Calculations on Cs3NiO3 (space group No. 14) (temperature: 300) with Boltzmann equation in PET-OMat, on a structure that the potential relaxed and DFT didn't yield an avg. phonon linewidth/frequency (300 K, BTE, ML potential) of 8.78 %.

With Boltzmann equation in PET-MAD, on a structure that the potential relaxed and DFT didn't, we obtain for Na6PbBr2Cl6 (space group Fm-3m) (temperature: 300) an avg. phonon linewidth/frequency (300 K, BTE, ML potential) of 10.52 %.

Calculations on NdCrGeO5 (space group No. 55) (temperature: 300) with Boltzmann equation in PET-OMat, on a structure that the potential relaxed and DFT didn't yield an avg. phonon linewidth/frequency (300 K, BTE, ML potential) of 1.52 %, a proportion of lattice thermal conductivity due to interband phonon tunnelling at 300 K (Boltzmann transport, machine-learned interatomic potential) of 6.98 %, a four-phonon scattering fraction for heat-carrying phonons at 300 K (BTE, MLIP) of 3.0 % and a Λ_50 at 300 K (phonon BTE, MLIP) of 47.0 nm.

Calculations on FeF3 (space group Fd-3m) (temperature: 300) with Boltzmann equation in PET-OMat, on a structure that the potential relaxed and DFT didn't yield an avg. phonon linewidth/frequency (300 K, BTE, ML potential) of 2.83 %, a proportion of lattice thermal conductivity due to interband phonon tunnelling at 300 K (Boltzmann transport, machine-learned interatomic potential) of 12.42 %, a four-phonon scattering fraction for heat-carrying phonons at 300 K (BTE, MLIP) of 10.8 % and a Λ_50 at 300 K (phonon BTE, MLIP) of 29.7 nm.